Rb₂AuBi (space group Cmcm, No. 63) by hybrid DFT (HSE06) → mean electron mass 0.21 m_e
Li₅TlO₄ (space group P2/m, No. 10) by DFT (r2SCAN) → mean electron mass 0.52 m_e
Na2AgP (space group Cmcm) by TASK → mean electron mass 0.33 m_e
Nb2O2I3Br (space group P1) by rVV10 → mean electron mass 0.88 m_e
spinel ZnSc₂O₄ by DFT (r2SCAN) → mean electron mass 0.47 m_e
Na₂CaCl₄ (space group C2/m, No. 12) by hybrid DFT (HSE06) → mean electron mass 0.43 m_e
In₆P₅As (space group Pmm2, No. 25) by DFT-PBEsol → mean electron mass 0.03 m_e
Pb₃Sn₃S₂Se₄ (space group P3̄m1, No. 164) by LAK (remark: doubtful: the gap is so narrow that the bands may be inverted) → mean electron mass 0.14 m_e
CsAgHfF₆ (space group P312, No. 149) by EV93 → mean electron mass 0.68 m_e
Sr₄SnPbO₈ (space group C2/m, No. 12) by DFT-PBEsol → mean electron mass 0.50 m_e
Na2HgGeSe4 (space group I-42m) by DFT (r2SCAN) → mean electron mass 0.39 m_e
RbScHgBr6 (space group P312) by DFT (r2SCAN) → mean electron mass 0.78 m_e
Lu₅TlWO₁₂ (space group P1, No. 1) by DFT (LDA) (remark: doubtful) → mean electron mass 0.84 m_e
ScSbSe3 (space group P21/m) by DFT-PBEsol → mean electron mass 0.58 m_e
ScGa4AlSb6 (space group P3m1) by DFT (r2SCAN) (remark: doubtful) → mean electron mass 0.32 m_e
CsCaAs (space group P4/nmm) by DFT (r2SCAN) → mean electron mass 0.34 m_e
SnSi₃O₈ (space group Pmmm, No. 47) by DFT-PBEsol → mean electron mass 0.35 m_e
HgTa2O6 (space group Imm2) by GAM → mean electron mass 0.68 m_e
HgPb₃S₃Se (space group R3m, No. 160) by HISS (remark: doubtful) → mean electron mass 0.23 m_e
MgGa2GeN4 (space group I-42m) by DFT (r2SCAN) → mean electron mass 0.21 m_e
Cs2AuP (space group Cmcm) by DFT (r2SCAN) → mean electron mass 0.41 m_e
Bi₂Sb₂SSeTe₄ (space group Cm, No. 8) by rVV10 (remark: doubtful: the gap is so narrow that the bands may be inverted) → mean electron mass 0.15 m_e
CaCd₂ZnTe₄ (space group R3m, No. 160) by DFT (r2SCAN) → mean electron mass 0.14 m_e
Ga₅P₂As₂Sb (space group Imm2, No. 44) by r2SCAN+D4 → mean electron mass 0.07 m_e